[r2SCAN+rVV10 shifted to the HSE06 gap] SrGeSe2 in C2/c: refractive index at long wavelengths = 2.77, electronic permittivity = 7.66, refractive index at 589 nm = 3.27, birefringence at long wavelengths = 0.218, birefringence at 589 nm = 0.219, onset of direct absorption at 1 per μm = 2.02 eV
[r2SCAN+rVV10 shifted to the HSE06 gap] TlYOSe in P4/nmm: refractive index at long wavelengths = 2.96, electronic permittivity = 8.78, refractive index at 589 nm = 3.60, birefringence at long wavelengths = 0.185, birefringence at 589 nm = 0.504, onset of direct absorption at 1 per μm = 1.89 eV
[r2SCAN+rVV10 shifted to the HSE06 gap] SrAg2SnSe2S2 in C2: refractive index at long wavelengths = 2.61, electronic permittivity = 6.82, refractive index at 589 nm = 2.92, birefringence at long wavelengths = 0.245, birefringence at 589 nm = 0.394, onset of direct absorption at 1 per μm = 2.08 eV
[r2SCAN+U shifted to the HSE06 gap] Ti6CCl12 in P1: refractive index at long wavelengths = 2.33, electronic permittivity = 5.41, refractive index at 589 nm = 2.94, birefringence at long wavelengths = 0.106, birefringence at 589 nm = 0.258, onset of direct absorption at 1 per μm = 2.02 eV